Crystal & Symmetry & Theory & Splitting of the top two valence bands [eV] \\
\hline
GeS & No. 186 & r²SCAN+rVV10 & 2.03 \\
K$_{2}$BaCaSb$_{2}$ & No. 26 & r²SCAN+rVV10 & 0.00 \\
Cs$_{3}$Rb$_{2}$NpO$_{6}$ & No. 12 & DFT (r2SCAN) & 0.01 \\
B$_{2}$H$_{6}$ & No. 14 & r²SCAN+rVV10 & 0.00 \\